First-principles data

Sr2GaN2I (R-3m) was studied in r2SCAN+rVV10, where its CBM effective mass equals 0.44 m_e.

Within DFT (r2SCAN), GeK2O9Si3 (P6_3/m, #176) is found to have a magnetization M of 0.00 Bohr magnetons per atom.

PrBi (Fm-3m) was studied in PBEsol, quasi-harmonic to first order, where its PBEsol coefficient of linear thermal expansion (CLTE) at 300 K, averaged over the three axes equals 10.9 10⁻⁶/K, its average linear thermal expansion coefficient from 300 to 1000 K calculated with PBEsol equals 11.1 10⁻⁶/K, its average Grüneisen parameter at 300 K (PBEsol) equals 1.49 and its αV BT (300 K, PBEsol) equals 1.80 MPa/K.

Tl2MoO4 (P212121) was studied in r2SCAN+rVV10, where its calculated bandgap equals 3.41 eV.

Within r2SCAN+rVV10, BaI4InRb (Cc, #9) is found to have a ρ of 4.82 g/cc and a cohesive energy per atom of 3.16 eV/atom.

AuClI2 (P-42_1m, #113) was studied in r2SCAN+rVV10, where its ρ equals 6.12 g/cc and its cohesive energy per atom equals 2.18 eV/atom.

As3CsZn4 (P4/mmm, #123) was studied in DFT (r2SCAN), where its magnetization M equals 0.00 Bohr magnetons per atom.

SrCaZnBiAs (Cmc21) was studied in HSE06 with spin-orbit coupling, where its αR (CBM, HSE06) equals 1.76 eV Å, its proportion of conduction band edge spin polarization along one axis, HSE06 hybrid functional equals 100 %, its overall single-axis fraction of the CBM spin texture (HSE06) equals 100 %, its valence-band-edge valley splitting calculated with HSE06 equals 0.000 meV and its difference between the minimum direct gap and the fundamental gap (HSE06+SOC) equals 0.03 eV.

Within DFT (r2SCAN), AgAuCl4 (C2/c, #15) is found to have a CBM effective mass of 1.22 m_e.

Within DFT (r2SCAN), AlCoO8V2 (Cm, #8) (remark: without LO-TO splitting) is found to have a highest-frequency Γ mode without LO–TO splitting of 1001 cm-1.

HfO6Pb2Ti (P4mm, #99) was studied in DFT (r2SCAN), where its CBM effective mass equals 1.20 m_e.

Al3CaCu2 (P6/mmm, #191) was studied in DFT (r2SCAN), where its ΔEf equals -0.36 eV/atom.

Within at 0 K, the Pockels tensor, K2TiSi3O9 (P63/m) is found to have a max. clamped EO coefficient rij of 0.00 pm/V, a largest clamped electro-optic figure of merit n³r/ε with ε along the field of 0.00 pm/V and a constant-strain EO figure of merit n³r in the most favorable direction of 0.0 pm/V.

Within a fit to the RPA's screening (on r2SCAN's bands), Ga(NH2)F2 (Imm2) is found to have a screening wave vector of 1.37 Å⁻¹.

Within DFT (r2SCAN), Al4LaLi2 (R-3m, #166) is found to have a minimum over directions of the r2SCAN phonon-limited resistivity ρ at 300 K of 31.35 micro-ohm cm, a maximum-to-minimum directional resistivity ratio from the r²SCAN functional of 1.01, a Ziman resistivity ρe-ph at T = 77 K (r²SCAN) of 5.14 micro-ohm cm, a temperature coefficient of the phonon-limited resistivity at 300 K in r2SCAN of 0.367 % per K, a Drude mean free time of electrons at 300 K from the r2SCAN functional of 11.1 fs and an intraband plasma energy at the r2SCAN level of 3.75 eV.

Within DFT (r2SCAN), C2LuRh (Amm2, #38) is found to have a shear modulus μ of 74.6 GPa and a Young's modulus E of 195 GPa.